First-principles data

At the HSE06 on r²SCAN geometries level, an In atom (bonded to 5 O at 1.99 to 2.23 Å) in amorphous indium zinc oxide with an atomic In:Zn ratio of 1:1 (non-defective cell, melt-quench realization 1) (remark: such values missed their lab check, which had only other elements; a learned potential made the glass) shows a ¹¹⁵In quadrupolar coupling constant C_Q of -275 MHz.
At the r²SCAN with semicore states level, an In atom (bonded to 6 O at 2.06 to 2.38 Å) in In-Ga-Zn oxide (amorphous, 10:1:1 metal atomic ratio) (non-defective cell, melt-quench realization 1) (remark: such values missed their lab check, which had only other elements; a learned potential made the glass) shows a ¹¹⁵In quadrupolar coupling constant C_Q of 253 MHz.
According to DFT-r2SCAN, an In atom (bonded to 5 O; 3.55 Å from the defect) at an O vacancy holding one H (charge -1; as H on metal; the missing O was bonded to 1 In, 2 Ga and 1 Zn; nearest metals Ga at 1.8 Å, In at 2.0 Å, In at 2.2 Å, Zn at 2.5 Å and In at 3.2 Å) in amorphous In-Ga-Zn oxide (In:Ga:Zn = 1:2:1) (remark: such values missed their lab check, which had only other elements; a learned potential made the glass; the structure isn't a minimum in HSE06; metals trap two of the electrons, and in HSE06 such forms are almost never as stable as charge +1) has a ¹¹⁵In quadrupolar coupling constant C_Q of 314 MHz and an asymmetry parameter of the nuclear quadrupole interaction of 0.43.
At the DFT-r2SCAN level, an In atom (with a share of the trapped electrons; neighbours O at 2.09, 2.11 and 2.18 Å; nearest metal In at 3.06 Å; 2.81 Å from the defect) at interstitial H (charge -1; as a hydroxyl; nearest metals Zn at 2.5 Å, Zn at 2.6 Å, In at 2.6 Å, In at 2.6 Å and In at 2.8 Å) in amorphous indium zinc oxide with an atomic In:Zn ratio of 2:1 (remark: such values missed their lab check, which had only other elements; a learned potential made the glass; it may ionize in a larger cell; metals trap two of the electrons, and in HSE06 such forms are almost never as stable as charge +1; includes a lasting rearrangement of the glass) shows a ¹¹⁵In quadrupolar coupling constant C_Q of 168 MHz and an asymmetry parameter of the nuclear quadrupole interaction of 0.57.
At the LAK on r²SCAN geometries level, an In atom (bonded to 6 O; 3.70 Å from the defect) at an O vacancy holding one H (charge -1; as H on metal; the missing O was bonded to 1 In and 2 Ga; nearest metals Zn at 1.7 Å, In at 1.8 Å, In at 2.3 Å, In at 2.4 Å and Ga at 3.5 Å) in In-Ga-Zn oxide (amorphous, 4:1:1 metal atomic ratio) (remark: such values missed their lab check, which had only other elements; a learned potential made the glass; metals trap two of the electrons, and in HSE06 such forms are almost never as stable as charge +1) shows a ¹¹⁵In quadrupolar coupling constant C_Q of -158 MHz.
According to HSE06 on r²SCAN geometries, an In atom (with a share of the trapped electrons; neighbours O at 2.07, 2.15, 2.16 and 2.19 Å; nearest metal In at 2.87 Å; 2.19 Å from the defect) at an O vacancy (charge 0; the missing O was bonded to 4 In; nearest metals In at 1.8 Å, In at 2.2 Å, In at 2.3 Å, In at 2.4 Å and Ga at 3.6 Å) in amorphous In-Ga oxide (In:Ga = 3:1) (remark: such values missed their lab check, which had only other elements; a learned potential made the glass) has a ¹¹⁵In quadrupolar coupling constant C_Q of 249 MHz and an asymmetry parameter of the nuclear quadrupole interaction of 0.63.
According to DFT-r2SCAN, an In atom (bonded to 5 O; 3.86 Å from the defect) at an O vacancy holding two H (charge +2; as one H on metal and a hydroxyl; the missing O was bonded to 2 In and 1 Ga; nearest metals In at 2.1 Å, In at 2.4 Å, Ga at 2.4 Å, Ga at 3.2 Å and Zn at 3.5 Å) in amorphous In-Ga-Zn oxide (In:Ga:Zn = 3:1:2) (remark: such values missed their lab check, which had only other elements; a learned potential made the glass) has a ¹¹⁵In quadrupolar coupling constant C_Q of 151 MHz and an asymmetry parameter of the nuclear quadrupole interaction of 0.77.
According to HSE06 on r²SCAN geometries, an In atom (bonded to 5 O; 2.81 Å from the defect) at interstitial H (charge -1; as H on metal; nearest metals In at 1.9 Å, In at 2.0 Å, In at 2.8 Å, In at 2.8 Å and In at 3.3 Å) in amorphous In$_2$O$_3$ (remark: such values missed their lab check, which had only other elements; a learned potential made the glass; usually not the lowest form at this charge; the sign means little, as η is near 1) has a ¹¹⁵In quadrupolar coupling constant C_Q of -202 MHz.
According to LAK on r²SCAN geometries, an In atom (neighbours O at 2.12, 2.12, 2.19 and 2.20 Å; H at 1.81 Å; nearest metal Zn at 3.21 Å; 1.81 Å from the defect) at an O vacancy holding two H (charge 0; as two H on metals; the missing O was bonded to 3 Ga; nearest metals Ga at 1.6 Å, Ga at 2.1 Å, Ga at 2.8 Å, Ga at 2.9 Å and Zn at 3.3 Å) in melt-quenched amorphous InGaZnO$_4$ (quench rate 3 K/ps) (remark: such values missed their lab check, which had only other elements; a learned potential made the glass; includes a lasting rearrangement of the glass) has a ¹¹⁵In quadrupolar coupling constant C_Q of 213 MHz and an asymmetry parameter of the nuclear quadrupole interaction of 0.76.
At the r²SCAN with semicore states level, an In atom (bonded to 5 O at 2.05 to 2.26 Å) (the lower in coupling of 2 such) in In-Ga-Zn oxide (amorphous, 2:1:1 metal atomic ratio) (non-defective cell, melt-quench realization 3) (remark: such values missed their lab check, which had only other elements; a learned potential made the glass) shows a ¹¹⁵In quadrupolar coupling constant C_Q of 189 MHz.
According to HSE06 on r²SCAN geometries, an In atom (bonded to 5 O at 2.08 to 2.25 Å) in amorphous In-Zn oxide (In:Zn = 5:1) (defect-free, quenched sample 1) (remark: such values missed their lab check, which had only other elements; a learned potential made the glass; the sign means little, as η is near 1) has a ¹¹⁵In quadrupolar coupling constant C_Q of 140 MHz.
At the DFT-r2SCAN level, an In atom (bonded to 6 O; 3.11 Å from the defect) at interstitial H (charge -1; as a hydroxyl; nearest metals In at 2.5 Å, Zn at 2.7 Å, In at 2.7 Å, In at 2.8 Å and Zn at 3.1 Å) in amorphous In-Ga-Zn oxide (In:Ga:Zn = 3:1:1) (remark: such values missed their lab check, which had only other elements; a learned potential made the glass; it may ionize in a larger cell; metals trap two of the electrons, and in HSE06 such forms are almost never as stable as charge +1) shows a ¹¹⁵In quadrupolar coupling constant C_Q of -109 MHz and an asymmetry parameter of the nuclear quadrupole interaction of 0.89.
At the HSE06 on r²SCAN geometries level, an In atom (bonded to 5 O at 2.07 to 2.27 Å) in In-Ga-Zn oxide (amorphous, 1:1:2 metal atomic ratio) (non-defective cell, melt-quench realization 5) (remark: such values missed their lab check, which had only other elements; a learned potential made the glass) shows a ¹¹⁵In quadrupolar coupling constant C_Q of -192 MHz.
According to DFT-r2SCAN, an In atom (bonded to 4 O; 3.45 Å from the defect) at an O vacancy holding one H (charge -1; as H on metal; the missing O was bonded to 1 In, 1 Ga and 1 Zn; nearest metals Ga at 1.9 Å, Zn at 1.9 Å, In at 2.2 Å, In at 3.5 Å and Ga at 3.5 Å) in In-Ga-Zn oxide (amorphous, 2:1:2 metal atomic ratio) (remark: such values missed their lab check, which had only other elements; a learned potential made the glass; it may ionize in a larger cell; metals trap two of the electrons, and in HSE06 such forms are almost never as stable as charge +1) has a ¹¹⁵In quadrupolar coupling constant C_Q of 325 MHz and an asymmetry parameter of the nuclear quadrupole interaction of 0.05.
According to HSE06 on r²SCAN geometries, an In atom (bonded to 5 O; to 4 O without the defect; 3.06 Å from the defect) at interstitial H (charge +1; as a hydroxyl; nearest metals In at 2.6 Å, Ga at 2.6 Å, In at 2.8 Å, In at 3.1 Å and In at 3.1 Å) in In-Ga-Zn oxide (amorphous, 3:2:1 metal atomic ratio) (remark: such values missed their lab check, which had only other elements; a learned potential made the glass; includes a lasting rearrangement of the glass) has a ¹¹⁵In quadrupolar coupling constant C_Q of -256 MHz.
At the LAK on r²SCAN geometries level, an In atom (bonded to 5 O at 2.09 to 2.48 Å) in In-Ga-Zn oxide (amorphous, 5:1:6 metal atomic ratio) (non-defective cell, melt-quench realization 4) (remark: such values missed their lab check, which had only other elements; a learned potential made the glass) shows a ¹¹⁵In quadrupolar coupling constant C_Q of 195 MHz.
According to LAK on r²SCAN geometries, an In atom (bonded to 5 O and 1 H; to 6 O without the defect; 1.91 Å from the defect) at interstitial H (charge -1; as H on metal; nearest metals In at 1.9 Å, In at 1.9 Å, Zn at 3.5 Å, Zn at 3.5 Å and In at 3.6 Å) in In-Ga-Zn oxide (amorphous, 4:2:3 metal atomic ratio) (remark: such values missed their lab check, which had only other elements; a learned potential made the glass; usually not the lowest form at this charge; includes a lasting rearrangement of the glass) has a ¹¹⁵In quadrupolar coupling constant C_Q of 102 MHz.
According to HSE06 on r²SCAN geometries, an In atom (neighbours O at 2.09, 2.14, 2.14, 2.18 and 2.24 Å; nearest metal In at 3.05 Å; 2.13 Å from the defect) at an O vacancy (charge +2; the missing O was bonded to 2 In and 1 Ga; nearest metals In at 2.1 Å, Ga at 2.5 Å, In at 2.6 Å, In at 3.2 Å and In at 3.3 Å) in amorphous In-Ga oxide (In:Ga = 1:1) (remark: such values missed their lab check, which had only other elements; a learned potential made the glass; includes a lasting rearrangement of the glass) has a ¹¹⁵In quadrupolar coupling constant C_Q of 254 MHz and an asymmetry parameter of the nuclear quadrupole interaction of 0.18.
At the DFT-r2SCAN level, an In atom (bonded to 6 O; 2.52 Å from the defect) at an O vacancy holding two H (charge +2; as one H on metal and a hydroxyl; the missing O was bonded to 3 In and 1 Ga; nearest metals In at 2.1 Å, Ga at 2.1 Å, In at 2.4 Å, In at 2.6 Å and In at 3.3 Å) in amorphous indium gallium oxide with an atomic In:Ga ratio of 2:1 (remark: such values missed their lab check, which had only other elements; a learned potential made the glass) shows a ¹¹⁵In quadrupolar coupling constant C_Q of 109 MHz and an asymmetry parameter of the nuclear quadrupole interaction of 0.42.
According to DFT-r2SCAN, an In atom (bonded to 6 O at 2.10 to 2.34 Å) in In-Ga-Zn oxide (amorphous, 1:3:6 metal atomic ratio) (non-defective cell, melt-quench realization 1) (remark: such values missed their lab check, which had only other elements; a learned potential made the glass) has a ¹¹⁵In quadrupolar coupling constant C_Q of -163 MHz and an asymmetry parameter of the nuclear quadrupole interaction of 0.72.
At the DFT-r2SCAN level, an In atom (bonded to 6 O at 2.11 to 2.19 Å) in amorphous indium zinc oxide with an atomic In:Zn ratio of 1:2 (non-defective cell, melt-quench realization 1) (remark: such values missed their lab check, which had only other elements; a learned potential made the glass; the sign means little, as η is near 1) shows a ¹¹⁵In quadrupolar coupling constant C_Q of 47 MHz and an asymmetry parameter of the nuclear quadrupole interaction of 0.96.
According to HSE06 on r²SCAN geometries, an In atom (bonded to 5 O; 2.97 Å from the defect) at an O vacancy (charge 0; the missing O was bonded to 1 In and 2 Zn; nearest metals In at 1.2 Å, Zn at 2.3 Å, Zn at 2.4 Å, In at 3.0 Å and Zn at 3.1 Å) in In-Ga-Zn oxide (amorphous, 2:1:3 metal atomic ratio) (remark: such values missed their lab check, which had only other elements; a learned potential made the glass; includes a lasting rearrangement of the glass) has a ¹¹⁵In quadrupolar coupling constant C_Q of -270 MHz.